Calculated properties

Task: estimate the WC result for Cs2Fe2I7Te (space group P1) (pair in the far arrangement) (remark: not the ground state; doubtful: it includes the strain energy of another functional's geometry).
Answer: interaction energy of the pair (negative for attraction) 0.010 eV

Task: estimate the HSE result for Au7Ca6Ga (space group P1) (middle dopant pair) (remark: doubtful: it includes the strain energy of another functional's geometry).
Answer: interaction energy of the pair (negative for attraction) -0.222 eV

Q: What does SevenNet-l3i5 (machine-learned potential) give for Al9Ga13In2N15P9 (space group Cm) (middle dopant pair) (remark: doubtful: the cells may differ in a second way, such as a distortion that only some of them made, so their differences needn't come from the stated change)?
A: The interaction energy of the pair (negative for attraction) is -0.724 eV.

Task: estimate the PET-MAD-S 1.6 (machine-learned potential) result for Ni10Ag2ZnSb3 (space group Pmm2) (far pair).
Answer: interaction energy of the pair (negative for attraction) -0.585 eV

Task: estimate the BEEF-vdW result for HHf3O8Sr3 (space group P1) (short dopant–dopant distance) (remark: doubtful: it includes the strain energy of another functional's geometry).
Answer: interaction energy of the pair (negative for attraction) -0.929 eV

Q: What does r²SCAN give for Al7Au16Ge (space group Fmmm) (short dopant–dopant distance) (remark: doubtful: the cells may differ in a second way, such as a distortion that only some of them made, so their differences needn't come from the stated change)?
A: The interaction energy of the pair (negative for attraction) is -0.127 eV.

Task: estimate the GGA-PBEsol result for Ge6Mg5O18Pb (space group C2/c) (pair in the far arrangement).
Answer: interaction energy of the pair (negative for attraction) -0.329 eV

Task: estimate the HSE result for Al2CaHf5N2 (space group P-1) (pair in the far arrangement) (remark: doubtful: it includes the strain energy of another functional's geometry).
Answer: interaction energy of the pair (negative for attraction) 0.134 eV

Task: estimate the PET-MAD-S 1.6 (machine-learned potential) result for Al11Cu6GaIr6 (space group P1) (middle dopant pair) (remark: doubtful: the cells may differ in a second way, such as a distortion that only some of them made, so their differences needn't come from the stated change).
Answer: interaction energy of the pair (negative for attraction) -0.222 eV

Task: estimate the r2SCAN+SOC result for Ba4CuPt7 (space group P2/m) (pair in the far arrangement) (remark: doubtful: it includes the strain energy of another functional's geometry).
Answer: interaction energy of the pair (negative for attraction) -0.024 eV

Q: What does HSE give for Ag2In9Pb (space group Cm) (short dopant–dopant distance) (remark: doubtful: it includes the strain energy of another functional's geometry)?
A: The interaction energy of the pair (negative for attraction) is -0.049 eV.

Q: What does HSE give for Pd16Ta2Ti9 (space group Cm) (short dopant–dopant distance) (remark: doubtful: it includes the strain energy of another functional's geometry)?
A: The interaction energy of the pair (negative for attraction) is -0.553 eV.

Q: What does GGA-PBEsol give for Nb8FeS9 (space group R3m) (close pair) (remark: doubtful: the cells may be in different spin or electronic states, so their differences needn't come from the stated change)?
A: The interaction energy of the pair (negative for attraction) is 0.515 eV.

Q: What does MACE-MPA-0 (machine-learned potential) give for Al2Cd16Mg3Te21 (space group Cm) (pair in the far arrangement) (remark: doubtful: the cell, or its vacuum, may be too small for this result)?
A: The interaction energy of the pair (negative for attraction) is 0.093 eV.

Q: What does SOGGA give for AsCd3Se3Te5Zn6 (space group P1) (short dopant–dopant distance) (remark: doubtful: it includes the strain energy of another functional's geometry)?
A: The interaction energy of the pair (negative for attraction) is 0.095 eV.

Q: What does HISS give for C4In2P2ScTi7 (space group P3m1) (middle dopant pair) (remark: doubtful: it includes the strain energy of another functional's geometry)?
A: The interaction energy of the pair (negative for attraction) is 0.330 eV.

Q: What does optB88-vdW give for Rb3K3Pd3SiC5 (space group P31m) (middle pair) (remark: doubtful: it includes the strain energy of another functional's geometry)?
A: The interaction energy of the pair (negative for attraction) is 0.949 eV.

Task: estimate the PET-OMat-S (machine-learned potential) result for FeMg4Pd4Pt5 (space group Cc) (pair in the far arrangement).
Answer: interaction energy of the pair (negative for attraction) 0.135 eV

Task: estimate the HSE result for GaInN5OSc4 (space group Cm) (pair in the far arrangement) (remark: doubtful: it includes the strain energy of another functional's geometry).
Answer: interaction energy of the pair (negative for attraction) 0.168 eV

Q: What does GGA-PBEsol give for Pt4In7Fe (space group Immm) (close pair) (remark: doubtful)?
A: The interaction energy of the pair (negative for attraction) is -0.123 eV.

Q: What does HSE06+D3(BJ) give for FeIn7Se8 (space group P3m1) (short dopant–dopant distance) (remark: doubtful: it includes the strain energy of another functional's geometry)?
A: The interaction energy of the pair (negative for attraction) is 0.451 eV.

Q: What does DFT-LDA give for Al9Ga2InP6Sb6 (space group P1) (middle dopant pair) (remark: doubtful: it includes the strain energy of another functional's geometry)?
A: The interaction energy of the pair (negative for attraction) is 0.096 eV.

Task: estimate the r²SCAN result for Ba3O8PTi3 (space group P1) (middle dopant pair) (remark: doubtful).
Answer: interaction energy of the pair (negative for attraction) -3.485 eV

Q: What does HSE give for Al16P10SiAs5 (space group P1) (middle pair) (remark: doubtful: it includes the strain energy of another functional's geometry)?
A: The interaction energy of the pair (negative for attraction) is -0.225 eV.